DFT results

r2SCAN+rVV10 shifted to the HSE06 gap predicts that Rb₂Sc₂HfS₆ (C2/m) has a long-wavelength refractive index of 2.29, a high-frequency relative permittivity of 5.24, a refractive index at a wavelength of 589 nm of 2.44, an optical birefringence (λ → ∞) of 0.185, a refractive-index anisotropy at 589 nm of 0.257 and an Abbe coefficient of 10.
r2SCAN+rVV10 shifted to the HSE06 gap predicts that C₂H₄K₂N₂O₅ (P2₁/c) has a long-wavelength refractive index of 1.62, a high-frequency relative permittivity of 2.62, a refractive index at a wavelength of 589 nm of 1.65, an optical birefringence (λ → ∞) of 0.137, a refractive-index anisotropy at 589 nm of 0.173 and an Abbe coefficient of 27.
r2SCAN+rVV10 shifted to the HSE06 gap gives Li₂BaSb₂ (I4/mmm) a long-wavelength refractive index of 3.47, a high-frequency relative permittivity of 12.0, a refractive index at a wavelength of 589 nm of 3.29, an optical birefringence (λ → ∞) of 0.673, a refractive-index anisotropy at 589 nm of 0.046 and a direct absorption onset at α = 1 μm⁻¹ of 0.88 eV.
r2SCAN+rVV10 shifted to the HSE06 gap gives Na₃Ce₂AgSe₆ (C2/m) a long-wavelength refractive index of 2.76, a high-frequency relative permittivity of 7.62, a refractive index at a wavelength of 589 nm of 1.92, an optical birefringence (λ → ∞) of 0.394, a refractive-index anisotropy at 589 nm of 1.187 and a direct absorption onset at α = 1 μm⁻¹ of 1.61 eV.
r2SCAN+rVV10 shifted to the HSE06 gap gives CsNaHfBr₆ (P-31c) a long-wavelength refractive index of 1.74, a high-frequency relative permittivity of 3.02, a refractive index at a wavelength of 589 nm of 1.78, an optical birefringence (λ → ∞) of 0.003, a refractive-index anisotropy at 589 nm of 0.003 and an Abbe coefficient of 23.
r2SCAN shifted to the HSE06 gap predicts that RbAc(HF₂)₂F₂ (C2/c) has a long-wavelength refractive index of 1.48, a high-frequency relative permittivity of 2.19, a refractive index at a wavelength of 589 nm of 1.49, an optical birefringence (λ → ∞) of 0.041, a refractive-index anisotropy at 589 nm of 0.041 and an Abbe coefficient of 110.
r2SCAN+rVV10 shifted to the HSE06 gap predicts that Rb₃ZnBr₅ (Pnma) has a long-wavelength refractive index of 1.71, a high-frequency relative permittivity of 2.93, a refractive index at a wavelength of 589 nm of 1.74, an optical birefringence (λ → ∞) of 0.017, a refractive-index anisotropy at 589 nm of 0.017 and an Abbe coefficient of 36. In the lab, Rb3ZnBr5 (phase not stated) shows a refractive index of 1.656 (at 589 nm).
r2SCAN shifted to the HSE06 gap gives La3Re2O10 (C2/m) a long-wavelength refractive index of 2.54, a high-frequency relative permittivity of 6.47, a refractive index at a wavelength of 589 nm of 2.10, an optical birefringence (λ → ∞) of 0.424, a refractive-index anisotropy at 589 nm of 0.458 and a direct absorption onset at α = 1 μm⁻¹ of 1.42 eV.
r2SCAN shifted to the HSE06 gap gives LiSr3RuO6 (R-3c) a long-wavelength refractive index of 2.12, a high-frequency relative permittivity of 4.47, a refractive index at a wavelength of 589 nm of 2.24, an optical birefringence (λ → ∞) of 0.044, a refractive-index anisotropy at 589 nm of 0.071 and an Abbe coefficient of 8.9.
r2SCAN+rVV10 shifted to the HSE06 gap predicts that C₁₃H₁₈BrNO₂S (P-1) has a long-wavelength refractive index of 1.71, a high-frequency relative permittivity of 2.92, a refractive index at a wavelength of 589 nm of 1.74, an optical birefringence (λ → ∞) of 0.172, a refractive-index anisotropy at 589 nm of 0.194 and an Abbe coefficient of 33.
r2SCAN shifted to the HSE06 gap predicts that tristrontium tellurate (P2₁/c) has a long-wavelength refractive index of 1.81, a high-frequency relative permittivity of 3.27, a refractive index at a wavelength of 589 nm of 1.83, an optical birefringence (λ → ∞) of 0.014, a refractive-index anisotropy at 589 nm of 0.015 and an Abbe coefficient of 50.
r2SCAN+rVV10 shifted to the HSE06 gap gives ZrSn2F8 (C2/m) a long-wavelength refractive index of 1.69, a high-frequency relative permittivity of 2.84, a refractive index at a wavelength of 589 nm of 1.72, an optical birefringence (λ → ∞) of 0.062, a refractive-index anisotropy at 589 nm of 0.077 and an Abbe coefficient of 29.
r2SCAN shifted to the HSE06 gap predicts that BaGaTaO₅ (C2/c) has a long-wavelength refractive index of 1.94, a high-frequency relative permittivity of 3.77, a refractive index at a wavelength of 589 nm of 1.98, an optical birefringence (λ → ∞) of 0.026, a refractive-index anisotropy at 589 nm of 0.029 and an Abbe coefficient of 35.
r2SCAN+U+rVV10 shifted to the HSE06 gap predicts that TlMnCl₄ (Cccm) has a long-wavelength refractive index of 1.81, a high-frequency relative permittivity of 3.26, a refractive index at a wavelength of 589 nm of 1.76, an optical birefringence (λ → ∞) of 0.142, a refractive-index anisotropy at 589 nm of 0.158 and a direct absorption onset at α = 1 μm⁻¹ of 1.77 eV.
r2SCAN shifted to the HSE06 gap gives Rb₄RuO₄ (C2/m) a long-wavelength refractive index of 1.91, a high-frequency relative permittivity of 3.64, a refractive index at a wavelength of 589 nm of 2.09, an optical birefringence (λ → ∞) of 0.274, a refractive-index anisotropy at 589 nm of 0.377 and a direct absorption onset at α = 1 μm⁻¹ of 2.12 eV.
r2SCAN shifted to the HSE06 gap predicts that CrSbSe (P21/c) has a long-wavelength refractive index of 3.99, a high-frequency relative permittivity of 15.9, a refractive index at a wavelength of 589 nm of 4.72, an optical birefringence (λ → ∞) of 0.428, a refractive-index anisotropy at 589 nm of 0.961 and a direct absorption onset at α = 1 μm⁻¹ of 0.99 eV.
r2SCAN+rVV10 shifted to the HSE06 gap gives C₂₀H₂₂CuN₄O₈ (P-1) a long-wavelength refractive index of 1.78, a high-frequency relative permittivity of 3.17, a refractive index at a wavelength of 589 nm of 1.83, an optical birefringence (λ → ∞) of 0.463, a refractive-index anisotropy at 589 nm of 0.529 and an Abbe coefficient of 22.
r2SCAN+rVV10 shifted to the HSE06 gap gives CsCuZrBr₆ (C2) a long-wavelength refractive index of 1.91, a high-frequency relative permittivity of 3.65, a refractive index at a wavelength of 589 nm of 2.01, an optical birefringence (λ → ∞) of 0.090, a refractive-index anisotropy at 589 nm of 0.156 and an Abbe coefficient of 10.
r2SCAN shifted to the HSE06 gap gives layered perovskite K₂La₂Ti₃O₁₀ a long-wavelength refractive index of 2.10, a high-frequency relative permittivity of 4.40, a refractive index at a wavelength of 589 nm of 2.16, an optical birefringence (λ → ∞) of 0.051, a refractive-index anisotropy at 589 nm of 0.049 and an Abbe coefficient of 27.
r2SCAN+U shifted to the HSE06 gap predicts that ZnSnVF₆ (P-31c) has a long-wavelength refractive index of 1.67, a high-frequency relative permittivity of 2.80, a refractive index at a wavelength of 589 nm of 1.71, an optical birefringence (λ → ∞) of 0.001, a refractive-index anisotropy at 589 nm of 0.001 and an Abbe coefficient of 23.
r2SCAN shifted to the HSE06 gap predicts that calcium borohydride borate (Cmc2₁) has a long-wavelength refractive index of 1.66, a high-frequency relative permittivity of 2.75, a refractive index at a wavelength of 589 nm of 1.68, an optical birefringence (λ → ∞) of 0.016, a refractive-index anisotropy at 589 nm of 0.017 and an Abbe coefficient of 52.
r2SCAN shifted to the HSE06 gap gives NaGe₃P₃ (Pmc2₁) a long-wavelength refractive index of 3.00, a high-frequency relative permittivity of 9.03, a refractive index at a wavelength of 589 nm of 3.44, an optical birefringence (λ → ∞) of 0.177, a refractive-index anisotropy at 589 nm of 0.157 and a direct absorption onset at α = 1 μm⁻¹ of 2.21 eV.
r2SCAN+rVV10 shifted to the HSE06 gap gives Ac2SiCl2 (P-3m1) a long-wavelength refractive index of 3.02, a high-frequency relative permittivity of 9.13, a refractive index at a wavelength of 589 nm of 2.76, an optical birefringence (λ → ∞) of 0.426, a refractive-index anisotropy at 589 nm of 0.710 and a direct absorption onset at α = 1 μm⁻¹ of 1.07 eV.
r2SCAN+rVV10 shifted to the HSE06 gap predicts that CsDyGeI₆ (P312) has a long-wavelength refractive index of 2.06, a high-frequency relative permittivity of 4.26, a refractive index at a wavelength of 589 nm of 2.18, an optical birefringence (λ → ∞) of 0.058, a refractive-index anisotropy at 589 nm of 0.088 and an Abbe coefficient of 12.